Formula; Space group; System; Theory; Result; measured
MgZnO2; P3m1; -; derived from AFQMC on cohesion (with the RPA's size correction); electron correlation contribution to the cohesive energy 1.52 eV atom⁻¹; -
orthorhombic CaBiFeO4; Pbca; -; r2SCAN+U; "density 5.49 g/cc; decomposition energy ΔEd (compound minus competing phases) 6 meV atom⁻¹"; -
YIn4N5; R-3m; -; r2SCAN; "density 7.89 g/cc; decomposition energy ΔEd (compound minus competing phases) 141 meV atom⁻¹; cohesive energy 4.10 eV atom⁻¹"; -
L10 FeNi; P4/mmm; -; r2SCAN with spin-orbit coupling in second variation; μ_orb of the most magnetic atom (r2SCAN) 0.041 Bohr magnetons; -
monoclinic W10O3N15; Cm; -; HSE06; "Heyd–Scuseria–Ernzerhof (HSE06) bulk modulus B 284 GPa; G_HSE06 196 GPa; E (HSE06) 477 GPa; characteristic acoustic impedance 81.3 MRayl"; -
monoclinic BiSi2Se6; C2; -; r2SCAN+rVV10; magnetic moment 0.00 μB/atom; -
Mn2Co4SbAs; P4/mmm; (112) surface; r2SCAN; WF 4.44 eV; -
triclinic Ru3Bi5; P-1; -; r2SCAN+rVV10; volume per atom 27.7 Å³ per atom; -
Cu4AlB; Aem2; no spin; r2SCAN; theoretical Eg 0.00 eV; -
monoclinic CaLaCuMnO6; Pc; -; r2SCAN+rVV10; "G-modulus 89 GPa; E 230 GPa"; -
orthorhombic FeInHf2O6; Pca21; -; r2SCAN+U; "density 8.16 g/cc; decomposition energy ΔEd (compound minus competing phases) 80 meV atom⁻¹"; -
SrFe2O5; Pmc21; -; r2SCAN+U; formation energy -1.66 eV atom⁻¹; -
rhombohedral ScPd4Al3; R-3m; -; r2SCAN; B0 150 GPa; -
orthorhombic WFeSi; Pnma; no spin; r2SCAN; volume per atom 12.4 Å³ per atom; -
NiAl2O4; Imma; -; r2SCAN+U; formation energy -2.73 eV atom⁻¹; NiAl2O4 (cubic, Fd-3m): formation enthalpy -1920.5 kJ/mol (298 K)
full-Heusler MnCo2As; -; -; r2SCAN; formation energy -0.19 eV atom⁻¹; -